Calculated properties

ωB97M-V//ωB97X-D3(BJ) predicts that gaseous SiMe2(NMe2)2 (name: bis(dimethylamino)dimethylsilane) has a change in the cation's energy on relaxing from the neutral's geometry of -0.64 eV.